Computed values

formula & space group & theory & bulk modulus B [GPa] \\
\hline
Cd2Sn2As3P & C2 & PBE & 49 \\
CsKSnCl6 & F-43m & PBE & 10 \\
ordered In$_{0.75}$Al$_{0.25}$N & Pm, no. 6 & GFN1-xTB (tight binding) & 80 \\
NiMnZr$_{12}$Te$_4$ & P$\bar{6}$2m, no. 189 & PBE & 114 \\
NbTaLi$_2$O$_6$ & R3, no. 146 & PBE & 113 \\
Cd$_2$Zn$_2$LaNaP$_4$ & Pm, no. 6 & PET-MAD-S 1.6 (machine-learned potential) & 59 \\
BiSnCuAu & P3m1, no. 156 & PET-OMAD-S (machine-learned potential) & 80 \\
ordered Ba$_{0.5}$Sr$_{0.5}$F$_2$ & R$\bar{3}$m, no. 166 & LDA & 79 \\
CsCl-type WTa & - & EAM (force field) & 243 \\
Ga5AlP4As2 & P3m1 & PBEsol & 80 \\
L12 yttrium trialuminide & Pm$\bar{3}$m, no. 221 & PBE & 76 \\
W2MoSi6 & Fmmm & MACE-MPA-0 (machine-learned potential) & 288 \\